DFT results

[r2SCAN+rVV10] OH-terminated α-cristobalite SiO2(101) with 4.9 OH nm⁻² as single silanols, reaction O-SnMe(NMe2)2* + NH3 → O-SnMe(NH2)(NMe2)* + HNMe2 (co-reactant's ligand exchange; following O-H* + SnMe(NMe2)3 → O-SnMe(NMe2)2* + HNMe2; the grafted Sn is bonded to one O of the surface), periodic cell with a 1.63 nm² cross section (remark: not checked against measurements): adsorption energy before reaction (negative if bound) = -0.64 eV, reaction energy (from the separated reactants to the separated products) = -0.01 eV, reaction energy (from the separated reactants to the separated products, at the best site found) = -0.08 eV, reaction energy (from the separated reactants to the adsorbed products, before desorption) = -1.02 eV, desorption energy of the gaseous product = 1.02 eV
[r2SCAN+rVV10] slab of Si(111) whose top-layer atoms are each capped with one Br, etch step (*Si)3SiBr + HF(g) → (*Si)2SiBrF + *SiH (HF breaking the Si-Si back bond), periodic slab with a lateral area of 1.15 nm² (remark: not checked against measurements): adsorption energy before reaction (negative if bound) = -0.21 eV, reaction energy (from the separated reactants to the product, at the best site found) = 0.56 eV
[RPBE//r2SCAN+rVV10] bare Ge(111), with adatoms and rest atoms (2×2), etch step CH3Cl(g) → CH3 (on 1 Ge) + Cl (on 1 Ge) (CH3Cl breaking its C-Cl bond), periodic slab with a lateral area of 1.66 nm² (remark: not checked against measurements): adsorption energy before reaction (negative if bound) = 0.16 eV, reaction energy (from the separated reactants to the product) = -1.40 eV